DFT-r2SCAN run on NiAl in No. 221, under equibiaxial tensile strain in the (110) plane, relaxed along the normal finished: distance between the Ni-Al neighbours that the load stretches most (at 0% biaxial strain) = 2.477 Å, distance between the Ni-Al neighbours that the load stretches most (at 0.8% biaxial strain) = 2.497 Å, distance between the Ni-Al neighbours that the load stretches most (at 2% biaxial strain) = 2.527 Å, distance between the Ni-Al neighbours that the load stretches most (at 4% biaxial strain) = 2.576 Å, distance between the Ni-Al neighbours that the load stretches most (at 6% biaxial strain) = 2.626 Å, distance between the Ni-Al neighbours that the load stretches most (at 8% biaxial strain) = 2.675 Å